Calculated properties

Crystal	Space group	Method	G [GPa]	Young's modulus [GPa]
SrCd₂Sb₂	Pnma	r²SCAN+rVV10	15	41